DFT results

a 3-atom Mg cluster on bare C54-TiSi2(001), lowest form found, unreacted with the surface
functional: PBEsol
remark: the same calculation in r2SCAN+rVV10 missed its lab check; rests on an intact structure that is metastable against reacting with the surface; the thin slab distorts; the surface is metastable, as it has a lower form
energy gain per atom on clustering of isolated adatoms (positive if clustering is favourable): 0.41 eV
energy to remove one atom from the cluster as an isolated adatom: 0.75 eV
formation energy per atom relative to the bulk metal: 0.13 eV
average binding energy per atom of the supported cluster, free-atom reference (positive = bound): 1.58 eV

Fe_4 on clean RuO2(110), lowest-energy structure found, unreacted with the surface
functional: RPBE
remark: the same calculation in r2SCAN+rVV10 missed its lab check; the slab's magnetism may be an artefact
energy gain per atom on clustering of isolated adatoms (positive if clustering is favourable): 0.17 eV
formation energy per atom relative to the bulk metal: 0.76 eV
average binding energy per atom of the supported cluster, free-atom reference (positive = bound): 3.51 eV
fragmentation energy, N → 2 + 2 atoms, both fragments adsorbed: 0.87 eV